First-principles data

## Zr4O (space group Cmce, no. 64)
r2SCAN results
states at the Fermi level per eV per atom of its element (Zr 4d): 0.65
states at the Fermi level per eV per atom of its element (O 2p): 0.029